Q: What does PBEsol ΔSCF on r2SCAN+rVV10 geometries give for a surface Y atom (bonded to 5 O, and to S of the adsorbate; 1.5 Å below the adsorbate-free surface's top heavy atom) beside reacted EtSH (split into C2H5S (on Y) and H (on O)) on bixbyite-phase Y2O3(111) after hydroxylation, with 3.1 OH/nm² in bridging positions (surface coverage 0.52 nm⁻²) (remark: its lab check passed, but had no case like this; other products may be lower; less sure for a transition metal in a compound)?
A: The Y 3d5/2 chemical shift referenced to the substrate's own Y 3d5/2 line is 0.27 eV.

Task: estimate the LC-ωPBE-D3(BJ)/SMD//B3LYP-D4 result for aqueous HF + H3O⁺ attack breaking the Si-O bond of Si(CH2NH2)(OH)2-OSiH3 (cluster model of a low-k dielectric film or a silane monolayer) (with 3 extra water molecules treated explicitly, 1 mol L⁻¹ preassembled etchant, via an associative pathway) (remark: this method missed its lab check; in ωB97M-V/SMD it lies below a neighboring minimum, so is no barrier from that side).
Answer: free energy of the hydrogen-transfer transition state TS2 with respect to the isolated reactants at 25 °C -41.1 kJ/mol

Task: estimate the DD-PBE0 on HSE06 geometries result for B on C's site next to S on C's site in 4H-SiC (space group P63mc) (4H polytype, charge 0, spin 1/2, on the hexagonal site of C and the quasi-cubic site of C, about C1 symmetry, nucleus: S with 4 Si at 2.16 to 2.28 Å, part of the defect, 2.28 Å from the atom with the most spin) (remark: probably depends on the cell's size).
Answer: ³³S nuclear quadrupole coupling constant 4.19 MHz and ∫(ρ↑ − ρ↓) dV over the atom's Voronoi cell 0.025 electrons

Task: estimate the r²SCAN result for MgZnO2 (Pmc21) with Si on 12.5% of the Mg sites (2.6×10²¹ cm⁻³) (ordered alloy, periodic array of neutral dopants, at the undoped r2SCAN lattice, no spin-orbit coupling) (remark: the same calculation in HSE06 missed its lab check).
Answer: conduction-electron optical mass m_opt 0.870 m_0 and unscreened plasma energy ħω_p 2.90 eV

Task: estimate the harmonic transition-state theory on optB88-vdW//rev-vdW-DF2 result for the surface reaction (CH3)3CNH2(ads) → (CH3)3CNH(ads) + H(ads) on Cp-covered Mo(110) (2.3 Cp nm⁻²) (surface cell area 1.75 nm²) (remark: the same calculation in rev-vdW-DF2 missed its lab check on clean surfaces' barriers; may be too fast, as any rise to the separated fragments isn't counted).
Answer: log10 of the forward rate constant in s⁻¹ at 200 °C 6.5, log10 of the forward rate constant in s⁻¹ at 300 °C 7.7 and log10 of the forward rate constant in s⁻¹ at 400 °C 8.5

Q: What does DD-PBE0 on HSE06 geometries give for the scandium-chlorine pair (Sc_Zr–Cl_O) in monoclinic ZrO2 (charge -1, spin 1/2, on the O site with 3 Zr at a mean 2.09 Å, about C1 symmetry, nucleus: Zr with 6 O at 2.11 to 2.28 Å and 1 Cl at 2.44 Å, with the most spin)?
A: The ∫(ρ↑ − ρ↓) dV over the atom's Voronoi cell is 0.366 electrons.

Task: estimate the r²SCAN result for interstitial C at the Σ17 (1 -5 5)/(-7 -1 1) asymmetric grain boundary (61.9°) in fluorite CoSi2 (number 14 of 107 candidate sites, most stable first, ranked by a machine-learned force field, solute areal density 0.99 nm⁻²) (remark: not checked against measurements).
Answer: energy change on segregation from the most stable site in bulk CoSi2 (negative for binding) 0.00 eV

Q: What does rev-vdW-DF2 give for the reaction Rh(acac)3* → Rh(acac)2* + acac* on Rh(111) precovered with 3.2 C2H5 per nm² (1.57 nm² cell, acac: acetylacetonate) (remark: this method missed its lab check on clean surfaces' barriers; DFT didn't follow the whole path; the clean surface's value is doubtful)?
A: The transition-state destabilization relative to the clean surface, both energies referenced to the gas (positive = less stable) is 1.48 eV.

Task: estimate the PBEsol on r2SCAN geometries result for an extra Si atom in amorphous Hf41Si11N48 (relaxed from the largest voids, mean over sites) (remark: the same calculation in r2SCAN missed its lab check; a learned potential made the glass; other atoms move most in some hops; single hops understate the barrier to diffusion).
Answer: Em of the easiest single hop 0.84 eV and solution energy at the saddle point of the lowest-barrier hop, relative to bulk Si 1.50 eV

Task: estimate the r2SCAN+rVV10 result for the etch step (*N)(*O)2SiF + HF(g) → (*O)2SiF2 + *NH (HF breaking the Si-N back bond) on amorphous Si2N2O surface with 1.7 NH2/nm², 3.4 OH/nm² and 3.4 NH/nm² (initial Si coordination: F 1.59, O 1.62, O 1.62, N 1.70 Å, 1.70 Å bond broken, cell area 1.18 nm²) (remark: this method missed its lab check on barriers; its edge-sharing tetrahedra may be unusually reactive; one patch of a glass that a learned potential made; one site of one small amorphous model; the surface is metastable, as it has a lower form).
Answer: Ea (from the adsorbed state) 1.47 eV, E(TS) − E(separated reactants) 0.64 eV and reverse activation barrier measured from an intermediate state 1.49 eV

Task: estimate the HISS result for the vacancy-nitrogen pair (V_Zn–N_O) in wurtzite ZnO (spin-polarized, total moment 1 μB at charge state 0 and 2 μB at charge state -1, not the lowest-energy structure but a metastable one at charge state 0) (remark: one charge is never the lowest (negative U); may be a broken-symmetry spin state; such values missed their lab check).
Answer: vertical transition energy for radiative electron capture, initial charge state 0 1.12 eV, vertical photoionisation energy for electron release from charge state -1 3.12 eV, vertical luminescence energy for valence-band hole capture, initial defect charge -1 0.34 eV and vertical optical ionization energy, hole to the valence band, initial charge state 0 2.34 eV

Q: What does optB88-vdW//rev-vdW-DF2 give for the reaction Al(CH3CH(CH2)CH3)2(hfac)* → Al(CH3CH(CH2)CH3)2* + hfac* on Al/Cu-terminated θ-CuAl2(101) (hfac: hexafluoroacetylacetonate) (remark: the same calculation in rev-vdW-DF2 missed its lab check; the surface itself rearranges; DFT didn't follow the whole path)?
A: The activation energy from the adsorbed reactant is 1.10 eV and the apparent activation barrier, referenced to the gas-phase reactant is -1.06 eV.